Formula; Symmetry; System; Method; Remark; Result; measured
MgZn7Se8; F-43m; Nb on Zn's site, an ordered alloy, on the 4b site with 4 Se neighbours at a mean 2.47 Å; HSE06; "less sure for a partly filled d or f shell; the host's gap may be too narrow"; "double donor level (+/2+) above Ev 0.46 eV; double donor level (+/2+) below Ec 2.03 eV; donor level (0/+) above Ev 2.19 eV; donor level (0/+) below Ec 0.30 eV"; -
an extra Ta atom in amorphous SiO2; -; mean over cells' lowest sites; DD-PBE0 on r2SCAN geometries; "not checked against measurements; a learned potential made the glass"; "triple donor level (2+/3+) above Ev 3.65 eV; double donor level (+/2+) above Ev 4.90 eV; donor level (0/+) above Ev 6.10 eV"; -
zinc-blende ZnS; F-43m; Cr on Zn's site; r2SCAN with HSE06 band edges; "less sure for a partly filled d or f shell; the host's gap may be too narrow; this method missed its lab check"; "donor level (0/+) above Ev 1.21 eV; donor level (0/+) below Ec 2.17 eV; acceptor level (-/0) above Ev 2.55 eV; acceptor level (-/0) below Ec 0.83 eV"; ZnS (phase not stated): defect level above the valence band = 1 eV (for Cr, donor (0/+), substitutional on cation site), defect level above the valence band = 2.48 eV (for Cr, acceptor (-/0), substitutional on cation site), defect level above the valence band = 2.78 eV (for Cr, single acceptor (0/-), optical value)
zinc-blende Si0.5Ge0.5; -; silver substituting for silicon, an ordered alloy, net spin 1 μB at charge 0 and 2 μB at charge -1; r²SCAN; "the spin is unsure; this method missed its lab check"; "acceptor level (-/0) above Ev 0.34 eV; acceptor level (-/0) below Ec 0.43 eV"; -
triclinic ordered GeSe0.25S0.75; #2; ruthenium in an interstitial position, an ordered alloy; DD-RSH-CAM; "a lower state may be missing; less sure for a partly filled d or f shell; a charge may not be stable; this method missed its lab check"; "double donor level (+/2+) above Ev 0.71 eV; double donor level (+/2+) below Ec 0.87 eV; donor level (0/+) above Ev 0.88 eV; donor level (0/+) below Ec 0.69 eV; acceptor level (-/0) above Ev 0.93 eV; acceptor level (-/0) below Ec 0.64 eV"; -
zinc-blende InP; -; indium self-interstitial, in its lowest form at each charge; DD-r2SCAN; -; "triple donor level (2+/3+) above Ev 0.62 eV; pressure dependence of the (+3/+2) level above EV, d(ET − EV)/dP -12 meV/GPa; linear pressure coefficient of E_CBM − ε(+3/+2) 99 meV/GPa"; -
tetragonal ordered In0.5Al0.5P; #115; potassium substituting for indium; r2SCAN with HSE06 band edges; a charge may not be stable; "donor level (0/+) above Ev 0.52 eV; donor level (0/+) below Ec 1.75 eV; acceptor level (-/0) above Ev 0.73 eV; acceptor level (-/0) below Ec 1.53 eV"; -
baddeleyite (ZrO2); -; strontium–titanium defect pair (Sr_Zr–Ti_Zr), in its lowest form at each charge; HSE06; "the pair may not be bound; not checked against measurements"; "triple acceptor level (3-/2-) above Ev 4.40 eV; pressure dependence of the (-2/-3) level above EV, d(ET − EV)/dP 18 meV/GPa; linear pressure coefficient of E_CBM − ε(-2/-3) -22 meV/GPa"; -
alpha-Al2O3; -; gallium–vacancy defect pair (Ga_Al–V_O), net spin 1 μB at charge -1 and 0 μB at charge -2; DD-r2SCAN; -; "double acceptor level (2-/-) above Ev 8.48 eV; double acceptor level (2-/-) below Ec 1.67 eV"; -
rutile MgF2; -; rhodium substituting for magnesium; HSE06; "less sure for a partly filled d or f shell; the host's gap may be too narrow"; "donor level (0/+) above Ev 4.65 eV; donor level (0/+) below Ec 4.82 eV; acceptor level (-/0) above Ev 6.68 eV; acceptor level (-/0) below Ec 2.78 eV"; -
4H-SiC; -; magnesium–silicon defect pair (Mg_Si–Si_C), on the hexagonal site of Si and the quasi-cubic site of C, net spin 2 μB at charge +2 and 1 μB at charge +1, in a metastable form at charge +2; DD-r2SCAN; "it has rearranged away from the named sites; one charge is never the lowest (negative U)"; "double donor level (+/2+) above Ev 0.92 eV; double donor level (+/2+) below Ec 2.58 eV"; -
alpha-GaN; -; cadmium–vacancy defect pair (Cd_Ga–V_Ga), net spin 0 μB at charge 0 and 1 μB at charge -1, in a metastable form at charge -1; r²SCAN; "the same atoms are lower as another defect; this method missed its lab check"; "acceptor level (-/0) above Ev 1.25 eV; acceptor level (-/0) below Ec 1.11 eV"; -